DFT results

Calculations on monoclinic Al4GaN6Y in Cm with GGA-PBE yield a computed largest eigenvalue gap in the neighborhood of the Fermi level of 2.751 eV and a computed gap between the highest occupied and lowest unoccupied levels of 2.751 eV.

Calculations on the (001) surface of alpha-Sr2CrO4 in I4/mmm (6.4 Å film) with GGA-PBE yield a magnetization M of 0.29 μ_B/atom.

With GGA-PBEsol, we obtain for anti-ThCr2Si2-type BiLa2O2 an electronic DOS in a window of about ±0.4 eV centered on the Fermi energy of 0.163 states/eV per atom.

With GGA-PBEsol, we obtain for a Tl substitutional on Mg in cubic F6K2MgZn in Fm-3m (14.3% Tl) a computed largest eigenvalue gap in the neighborhood of the Fermi level of 2.880 eV and a computed gap between the highest occupied and lowest unoccupied levels of 0.195 eV.

With GGA-PBEsol, we obtain for neutral Li in an interstitial position in low quartz (O2Si) (27-atom cell) a computed largest eigenvalue gap in the neighborhood of the Fermi level of 5.436 eV and a computed gap between the highest occupied and lowest unoccupied levels of 0.000 eV. In experiments on undoped O2Si (quartz, P3121), the band gap is 9.0 eV (approximate).

Calculations on a 3C-CSi(110) slab (6.2 Å film, hydrogen-capped) with WC yield a conduction band minimum below the vacuum level of 2.76 eV.

Calculations on monoclinic Ge2O6Ti in C2 with SevenNet-0 (machine-learned potential) yield a mean atomic volume of 16.4 Å3/atom.

With GGA-PBEsol, we obtain for a cubic AgSe(110) slab in F-43m (12.4 Å film) a surface energy γ of 0.33 J/m2.

With PET-OMat-S (machine-learned potential), we obtain for tetragonal Hf2N7Ti4Zr in I4mm a c44 of 111.4 GPa.

Calculations on a tetragonal HfO2(100) slab (9.0 Å film) with r²SCAN yield a valence band maximum below the vacuum level of 5.29 eV.

With EAM (force field), we obtain for a monoclinic CoFe(010) slab in P2_1/m (4.0 Å film) a surface energy γ of 1.79 J/m2.

Calculations on PtBi2 in I4/mmm with MACE-MPA-0 (machine-learned potential) yield a K0 of 42 GPa.

Calculations on monoclinic Pb4S5Sn in C2/m with GGA-PBEsol yield a ΔEf of -0.53 eV/atom.

With PBE+D3(BJ), we obtain for a sheet of HfPt2SSe5 in Cm (2 layers) (remark: doubtful: the cells may differ in a second way, such as a distortion that only some of them made, so their differences needn't come from the stated change) a thickness excluding van der Waals radii of 8.969 Å and an average layer spacing d_avg of 5.583 Å.

With revPBE, we obtain for InBi in P4/nmm an electronic DOS in a window of about ±0.4 eV centered on the Fermi energy of 0.302 states/eV per atom.

With rVV10, we obtain for a sheet of Ge2Al2Se5 in P-3m1 (2 layers) a work function of 5.32 eV.

With MACE-MPA-0 (machine-learned potential), we obtain for MgAlPO5 in P21/c a mean atomic volume of 12.8 Å3/atom.

Calculations on a neutral Bi-on-Sb antisite defect in a sheet of BiSbTe3 (20-atom cell) with DFT-LDA yield a valence band maximum below the vacuum level of 5.48 eV.

Calculations on the (001) surface of MnP-type PdSi in Pnma (9.1 Å film) with GGA-PBEsol yield an avg. NN distance rNN of 2.414 Å, a vertical distance between the film's topmost and bottommost nuclei of 7.996 Å and a shortest interatomic distance of 2.393 Å.

With DFT-LDA, we obtain for a sheet of monoclinic ordered MoS1.5Se0.5 in C2/m (2 layers) a conduction band minimum below the vacuum level of 4.51 eV.

With DFT-LDA, we obtain for In substituting for Zn (site 3 of 3) in Mg2Zn3Te5 in Cm (1 in 9) (remark: doubtful: it includes the strain energy of another functional's geometry) a substitution energy E_sub of 0.91 eV.

Calculations on a tetragonal Ge2Pd2Sr(100) slab in I4/mmm (6.5 Å film) with WC yield a work function of 3.39 eV.

Calculations on a Si substitutional on Al (6-fold site) in rhombohedral Al2O3 in R3m (1 in 14) with SevenNet-0 (machine-learned potential) yield a substitution energy E_sub of 2.10 eV.

With r²SCAN, we obtain for a tetragonal AlMnY(100) slab in P4/nmm (10.5 Å film) a magnetization M of 1.04 μ_B/atom.

Calculations on a sheet of MoSeS in Pm (2 layers) with PBE+D3(BJ) (remark: doubtful) yield a valence band maximum below the vacuum level of 5.11 eV.

Calculations on a trigonal CdMgO3Zn(11-20) slab in P3m1 (9.4 Å film) with r²SCAN yield a valence band maximum below the vacuum level of 5.25 eV.

With GGA-PBE, we obtain for a rhombohedral ordered InP0.5As0.5(11-20) slab in R3m (4.3 Å film) an avg. NN distance rNN of 2.549 Å, a vertical distance between the film's topmost and bottommost nuclei of 2.834 Å and a shortest interatomic distance of 2.513 Å.

With GGA-PBE, we obtain for a neutral F interstitial in Li3Cl2Br in P3m1 (36-atom cell) (remark: doubtful: the moment doesn't fit the electron count, so bands are partly filled on this k-mesh) a total spin magnetic moment of the cell of 0.783 μ_B and a largest on-site spin moment of 0.205 μ_B.

With SevenNet-l3i5 (machine-learned potential), we obtain for monoclinic AlCu2InO4 in C2/m (remark: without LO-TO splitting) an ω_max(Γ) of 699 1/cm.

With GGA-PBEsol, we obtain for triclinic Ge3N4O2Si in P1 a polycrystalline transverse sound velocity of 4.037 km/s and a θD from the mean sound velocity of 559.3 K.

Calculations on orthorhombic AgCl2Na in Pmmn with PET-MAD-S 1.6 (machine-learned potential) yield a ΔEf of -1.38 eV/atom.

With GGA-PBE, we obtain for the (10-10) surface of MnPtTe2 in P-3m1 (7.4 Å film) a work function of 4.68 eV.